Formula; Case; Functional; Remark; Result
a-Si3N4 with F and NH (rearranged structure); one impact of a neutral 5 eV O atom, 0° incidence (along the normal), aimed 0.1 Å from the top Si atom, passing an F 0.6 Å above the top at 0.69 Å and an Si 0.8 Å below the top at 0.10 Å, slab temperature 0 K, at the time the force on the projectile peaks; r²SCAN molecular dynamics; "one trajectory, not a mean; a learned potential made the glass"; "F_net on the projectile 12.6 eV/Å; separation between the projectile and its nearest N neighbour 1.24 angstrom; depth of the incident particle beneath the highest host atom (negative when above) -0.09 angstrom"
bare amorphous Al2O3; one impact of a neutral 25 eV H atom, incident along the normal, aimed at a point 0.1 Å from the highest Al atom, on a line that passes 0.10 Å from Al 0.5 Å below the top and 1.69 Å from O at the top, slab at 0 K, at the moment of the greatest force on the projectile; r²SCAN molecular dynamics; "one trajectory, not a mean; a learned potential made the glass"; "F_net on the projectile 93.3 eV/Å; separation between the projectile and its nearest Al neighbour 0.69 angstrom; depth of the incident particle beneath the highest host atom (negative when above) -0.17 angstrom; projectile kinetic energy E_k 0.57 eV"
α-cristobalite SiO2(101) with 4.9 Si–H groups/nm²; one impact of a neutral 25 eV Ar atom, normal incidence aimed 0.66 Å from H and 1.16 Å from Si, these being 0.8 Å above and 0.5 Å below the top respectively, slab at 0 K, at F_max on the projectile; r²SCAN molecular dynamics; one trajectory, not a mean; "F_net on the projectile 17.4 eV/Å; separation between the projectile and its nearest O neighbour 1.86 angstrom; depth of the incident particle beneath the highest host atom (negative when above) 0.03 angstrom"
hydroxylated monoclinic HfO2(-111) with 2.3 terminal OH and 2.3 bridging OH per nm², after 3.1 exchanges per nm² of OH for Cl; one impact of a neutral 25 eV Ar atom, incidence along the surface normal, lateral distance 0.33 Å to the Hf atom 1.4 Å below the top and 1.66 Å to the O atom 0.9 Å below the top, slab temperature 0 K, at peak projectile force; r²SCAN molecular dynamics; one trajectory, not a mean; "F_net on the projectile 73.1 eV/Å; separation between the projectile and its nearest Hf neighbour 1.58 angstrom; depth of the incident particle beneath the highest host atom (negative when above) -0.12 angstrom; projectile kinetic energy E_k 1.62 eV"